r²SCAN+U predicts that FeGaTeO₆ (space group P3̄1c, trigonal) has an average electron effective mass of 6.70 mₑ.

r²SCAN+rVV10 shifted to the HSE06 gap gives PdReCl₆ (space group C2/m, monoclinic) a static index of refraction (electronic only) of 2.19, an electronic part of the relative permittivity (εel) of 4.79, a real part of the complex refractive index at 589 nm of 2.24, a birefringence Δn at long wavelengths of 0.098, a birefringence Δn at 589 nm of 0.497 and a lowest photon energy with direct absorption coefficient α_dir ≥ 1 μm⁻¹ of 1.93 eV.

r2SCAN gives Ca2Ag4Ga3Sn (space group P-4m2) a main component Vzz of the EFG tensor at Ca of 0.73 ×10²¹ V/m², a calcium electric field gradient (EFG) asymmetry parameter of 0.34, a magnitude of the Ca quadrupole coupling constant of 0.718 MHz, a maximum calcium nuclear quadrupole resonance (NQR) frequency of 0.152 MHz, a main component Vzz of the EFG tensor at Sn of -11.0 ×10²¹ V/m² and a tin electric field gradient (EFG) asymmetry parameter of 0.00.

r2SCAN gives ScMnGa2 (space group Cmcm) a color coordinate L* of 79, a color coordinate a* of 0.00, a color parameter b* of 6 and a CIELAB chroma C* of 6.

r2SCAN predicts that VFe₃Co (space group P2₁/m, monoclinic) has a V 3d orbital occupancy per atom of 4.0, an occupied V 3d band centre relative to EF of -2.41 eV, a Fe 3d orbital occupancy per atom of 6.7, an occupied Fe 3d band centre relative to EF of -2.94 eV, a Co 3d orbital occupancy per atom of 7.7 and an occupied Co 3d band centre relative to EF of -2.95 eV.

r2SCAN gives TaCo₂B₃ (space group Pnma, orthorhombic) a Ta 5d orbital occupancy per atom of 3.9, an occupied Ta 5d band centre relative to EF of -4.25 eV, a Co 3d orbital occupancy per atom of 7.8, an occupied Co 3d band centre relative to EF of -2.50 eV, a B 2p orbital occupancy per atom of 2.6 and an occupied B 2p band centre relative to EF of -5.39 eV.

r2SCAN gives Pd₃Au₂Al₂ (space group C2/m, monoclinic) an unscreened free-electron (Drude) plasma energy of 6.27 eV, a minimum unscreened plasma energy over polarizations of 5.33 eV, a localised surface plasmon Q factor (−ε1/ε2) for 633 nm light of 0.59, an αs (opaque sample) of 34 %, a daylight transmittance of a 10 nm film of 34 % and a width of the hyperbolic frequency range of 0.00 eV.

r2SCAN gives CaFe₂SiC (space group Cmcm, orthorhombic) a ΔEf of -0.15 eV atom⁻¹.

r2SCAN gives Sr3RuN3 (space group P63/m) an average volume per atom of 19.8 Å³/atom.

r²SCAN+rVV10 gives Ba₁₁Cd₆Sb₁₂ (space group C2/m, monoclinic) a distance to the convex hull of 0.0 meV per atom, a cohesive energy per atom of 3.32 eV atom⁻¹, a density ρ of 5.78 g/cm3 and a formation energy per atom including spin-orbit coupling of -1.045 eV atom⁻¹.

r2SCAN predicts that Ca2LaRuO6 (space group P21/c) has a C11 of 208 GPa, a C12 of 117 GPa, a C13 of 86.3 GPa, a C22 of 235 GPa, a C23 of 73.0 GPa and a C33 of 207 GPa.

r2SCAN gives Ca₂Ni₄SnSi (space group P3̄m1, trigonal) a main component Vzz of the EFG tensor at Ca of -3.66 ×10²¹ V/m², a calcium electric field gradient (EFG) asymmetry parameter of 0.00, a magnitude of the Ca quadrupole coupling constant of 3.61 MHz, a maximum calcium nuclear quadrupole resonance (NQR) frequency of 0.773 MHz, a main component Vzz of the EFG tensor at Sn of 24.3 ×10²¹ V/m² and a tin electric field gradient (EFG) asymmetry parameter of 0.00.